Calculated properties

formula  space group  case  functional  remark  highest phonon wavenumber at q = 0 (without LO–TO splitting) [cm^-1]
orthorhombic RuCo3Ni2  Amm2, No. 38  -  SevenNet-0 (machine-learned potential)  without LO-TO splitting  258
Cd5S4Se  I4/m  -  PET-OMat-S (machine-learned potential)  without LO-TO splitting  241
cubic VHg  Pm-3m, No. 221  -  MACE-MPA-0 (machine-learned potential)  not the ground state; without LO-TO splitting  134
trigonal Co3Pd2  P-3m1, No. 164  -  PET-OMat-S (machine-learned potential)  without LO-TO splitting  276
tetragonal CsKAl2Pb2  P4mm, No. 99  -  PET-MAD-S 1.6 (machine-learned potential)  without LO-TO splitting  259
tetragonal Pt5PbGe  P4/mmm, No. 123  -  HSE  without LO-TO splitting  249
monoclinic Al5Ga3N4As4  Cm, No. 8  -  GGA-PBEsol  without LO-TO splitting  607
SnGe10C3  Imm2  -  PET-MAD-S 1.6 (machine-learned potential)  without LO-TO splitting  638
triclinic C14H12F12I2N2  P-1, No. 2  at a pressure of 4 GPa  r2SCAN+D3(BJ)  without LO-TO splitting  3194
orthorhombic VCrB4  Pmma, No. 51  -  MACE-MPA-0 (machine-learned potential)  without LO-TO splitting  936
KZnCoH6  P312  -  SevenNet-0+D3(BJ) (machine-learned potential)  doubtful; without LO-TO splitting  1592
CsRbWO4  I-4  -  GGA-PBEsol  without LO-TO splitting  916
monoclinic C10H4Br2N4S4  P21/c, No. 14  at a pressure of 4 GPa  rVV10  without LO-TO splitting  3195
Na2Cd2PSb  R3m  -  PET-OMat-S (machine-learned potential)  without LO-TO splitting  246
cubic SrPb3Po4  Pm-3m, No. 221  -  PET-MAD-S 1.6 (machine-learned potential)  without LO-TO splitting  122
Cr4ZnGa  P4/nmm  -  PET-OMat-S (machine-learned potential)  not the ground state; without LO-TO splitting  291
Sn7Ge6Si  R3m  -  PET-MAD-S 1.6 (machine-learned potential)  without LO-TO splitting  361
orthorhombic CdZn3S2Se2  Pmm2, No. 25  -  PET-MAD-S 1.6 (machine-learned potential)  without LO-TO splitting  308
Sr2AuPd3Ga4  P-4m2  -  PET-OMat-S (machine-learned potential)  without LO-TO splitting  179
triclinic C24H22N2O4  P-1, No. 2  at a pressure of 1.5 GPa  r2SCAN+D3(BJ)  without LO-TO splitting  3261
mu-phase Ta6Ni7  -  -  GGA-PBEsol  without LO-TO splitting  355
monoclinic C22H18N2O2S4  P21/c, No. 14  at a pressure of 2 GPa  PET-OMAD-S+D3(BJ) (machine-learned potential)  doubtful: it relaxed to a cell whose proportions differ from the given one's by over 8%; without LO-TO splitting  3119
RbAgHgS2  I-4m2  -  GGA-PBEsol  without LO-TO splitting  245
cubic MgMo5Te8  F-43m, No. 216  -  MACE-MPA-0 (machine-learned potential)  without LO-TO splitting  299